DFT results

Crystal; Symmetry; System; Method; Remark; Result
orthorhombic As₂B₃GaN₂; Pmm2, orthorhombic; -; DFT-LDA; -; calculated VBM–CBM gap 0.19 eV
orthorhombic Ge₂IrPt; Pmn2₁, orthorhombic; P = 9 GPa; TPSS; -; average DOS within approximately ±0.2 eV of the Fermi level 0.139 states/eV per atom
MgAgP; Pnma; -; MACE-MPA-0 (machine-learned potential); -; B0 77 GPa
tetragonal O₅WZr; I4mm, tetragonal; P = 20 GPa; GGA-PBE; -; calculated VBM–CBM gap 1.61 eV
La2PbTiO6; R-3; +2.4% biaxial strain in the (0001) plane; GGA-PBE; -; "orientationally averaged effective hole mass (harmonic average) 1.221 mₑ; total energy per atom referenced to zero strain 13.69 meV atom⁻¹; mean in-plane stress σ∥ (positive = tensile) 5.951 GPa"
rhombohedral AlO₃Sc; R32, rhombohedral; -; r²SCAN; -; formation enthalpy -3.49 eV atom⁻¹
normal spinel Mg₂O₄Ti; -; -; PBE0; -; calculated VBM–CBM gap 6.95 eV
monoclinic FO₂RbS; P2₁/m, monoclinic; -; GGA-PBEsol; doubtful: the result may have an error that comes from the set-up or the analysis; electron band mass 1.66 mₑ
CoNi2Si6; Immm; +0.75% biaxial strain in the (001) plane; GGA-PBEsol; -; "lattice parameter a 3.808 angstrom; lattice parameter b 5.390 angstrom; c-axis length 11.26 angstrom; volumetric mass density 4.957 g cm⁻³; average nearest-neighbor distance 2.307 angstrom; distance from silicon to the closest atom in its first coordination shell 2.297 angstrom"
Hf2ZrTiO8; C222; -0.8% uniaxial strain along [001]; GGA-PBEsol; -; calculated VBM–CBM gap 3.08 eV
HfTa3Si3Ge; Pm; -; GGA-PBE; -; average DOS within approximately ±0.2 eV of the Fermi level 0.541 states/eV per atom
tetragonal B₂S₂Te; I4₁md, tetragonal; -; PET-OMat-S (machine-learned potential); -; formation enthalpy -0.13 eV atom⁻¹
trigonal CoInNi; P3m1, trigonal; biaxial ε∥ = +3%, (0001) plane; SevenNet-l3i5 (machine-learned potential); -; "total energy per atom referenced to zero strain 18.06 meV atom⁻¹; mean in-plane stress σ∥ (positive = tensile) 6.769 GPa"
rhombohedral AlFe₈Zr₃; R3m, rhombohedral; -; GGA-PBE; -; calculated E_CBM − E_VBM over the mesh k-points only (may exceed the true Eg, taken as 0 if below 0.1 eV) 0.00 eV
Mg3ZnO4; Pm-3m; -; PBE+D4; -; cell volume per atom 9.8 Å^3/atom
monoclinic CuP₂S₆V; C2, monoclinic; -; DFT-LDA; -; formation enthalpy -0.52 eV atom⁻¹
orthorhombic FeMn₂Ni₉; Cmmm, orthorhombic; -; vdW-DF-cx; doubtful: it includes the strain energy of another functional's geometry; formation enthalpy -0.08 eV atom⁻¹
orthorhombic ordered PtGe₀.₅Si₀.₅; Pmc2₁, orthorhombic; uniaxially strained by +0.75% along [010]; GGA-PBEsol; -; calculated VBM–CBM gap 0.00 eV
rhombohedral Ag₃InO₂; R3̄m, rhombohedral; P = 7.5 GPa; PET-OMat-S (machine-learned potential); -; cell volume per atom 17.4 Å^3/atom
rhombohedral BiGa₂InO₆; R3̄, rhombohedral; ordered, space group R3̄, 100% unlike pairs; SevenNet-l3i5 (machine-learned potential); -; "shear sound speed (polycrystalline) 2.642 km s⁻¹; Debye characteristic temperature from elastic data 382.1 K"
monoclinic CaGeHLiO₄; P2₁, monoclinic; keeping the LiCaHSiO₄ lattice; GGA-PBEsol; -; orientationally averaged effective hole mass (harmonic average) 1.721 mₑ
CaMg3H8; Immm; at 4.5 GPa; GGA-PBEsol; -; orientationally averaged effective hole mass (harmonic average) 0.761 mₑ
Mo6Cu7; R-3m; -; MACE-MPA-0 (machine-learned potential); -; cell volume per atom 13.5 Å^3/atom
rhombohedral N₅NbTi₄; R3̄m, rhombohedral; -; SevenNet-0 (machine-learned potential); -; B0 277 GPa